Computed values

crystal, space group, case, functional, remark, result
Pt2NiPdGe2Si2, Pm, -, SevenNet-0 (machine-learned potential), -, atomic volume 15.3 Å³/atom
VNbSe4, P21/c, no spin, r2SCAN, doubtful: it includes the strain energy of another functional's geometry, ΔE with respect to the FM-initialized state 464.9 meV per V atom
TiPb2C3, P3m1, -, PBE, doubtful: it includes the strain energy of another functional's geometry, formation enthalpy 1.28 eV per atom
SbVSe4, P-6m2, spins alternating (10-10) planes, LDA, -, atomic volume 21.6 Å³/atom
MoCr2Si6, C222, -, PBE, -, atomic volume 12.5 Å³/atom
magnesium germanium nitride, R-3m, -, PBE, -, static dielectric constant 24.2
InGaAlAs3, Imm2, -, HSE06@PBE, -, calculated band gap 1.21 eV
full-Heusler TaFe2Al, Fm-3m, -, PBEsol, -, bulk elastic modulus 239 GPa